First-principles data

Calculations on a C atom occupying a N lattice site (C_N) (site 4 of 4) in ordered Ta1.75Nb0.25N (P3m1) (sublattice concentration 1/16) with r2SCAN meta-GGA yield a DOS within ~0.4 eV of EF of 0.413 states/eV per atom.

With GGA-PBEsol, we obtain for a neutral Ni monovacancy (V_Ni) in SrNi2Al9 (P6/mmm) (24-atom supercell) a DOS within ~0.4 eV of EF of 0.340 states/eV per atom.

Calculations on CaMg3Zn8 (Cm) with GGA-PBEsol yield a DOS within ~0.4 eV of EF of 0.306 states/eV per atom.

With DFT-LDA, we obtain for Hf substituting for Ti in TiNb6Ga (Amm2) (1 in 4) a DOS within ~0.4 eV of EF of 1.035 states/eV per atom.